DFT results

PET-OMAD-S (machine-learned potential) gives trigonal Mg<sub>6</sub>Rh<sub>2</sub>Pt in P-3m1 (remark: without LO-TO splitting) a highest phonon wavenumber at q = 0 (without LO–TO splitting) of 334 1/cm.

r²SCAN+rVV10 predicts that PdSiSe3 in C2/m has a computed band gap E<sub>g</sub> of 1.12 eV.

DFT (PBEsol) predicts that cubic Au<sub>3</sub>Ge in Pm-3m (remark: without LO-TO splitting) has a highest phonon wavenumber at q = 0 (without LO–TO splitting) of 129 1/cm.

optB88-vdW predicts that cubic NbMo in Pm-3m has a cell volume per atom of 17.0 Å³/atom.

DFT-LDA predicts that NaCl-type CdS (+1.2% equibiaxial strain in (111)) has a strain energy of 2.325 meV atom⁻¹ and a ⟨σ<sub>∥</sub>⟩ (tension positive) of 1.579 GPa.

DFT (PBEsol) predicts that orthorhombic SrRuO<sub>3</sub> in Pnma has an electronic DOS in a window of about ±0.4 eV centered on the Fermi energy of 0.834 states/eV per atom.

SOGGA predicts that Cd2TeSO8 in P-4m2 (at 1 GPa) (remark: doubtful: the cell may not be fully relaxed) has a m<sub>e</sub>* of 0.47 m_e.

GAM gives tetragonal TiCo<sub>4</sub>Pt<sub>3</sub> in I4/mmm (under 9 GPa pressure) (remark: doubtful) a cell volume per atom of 12.9 Å³/atom.

DFT (PBEsol) predicts that monoclinic Ba<sub>2</sub>BiTaO<sub>6</sub> has a relative energy vs. the Fm-3m polymorph of -25.48 meV atom⁻¹.

EAM (force field) gives Fe6Co in R-3m (at 1.5 GPa) a cell volume per atom of 11.5 Å³/atom.

DFT (PBEsol) predicts that YScCu2O4 in P-3m1 (-3.6% biaxial strain in the (0001) plane, other dimensions held) has a m<sub>e</sub>* of 0.83 m_e.

r2SCAN meta-GGA gives monoclinic ordered GaP<sub>0.25</sub>As<sub>0.25</sub>Sb<sub>0.5</sub> in Cm (remark: doubtful: the k-mesh, or the interpolation on it, may be too coarse) an electronic DOS in a window of about ±0.2 eV centered on the Fermi energy of 0.016 states/eV per atom.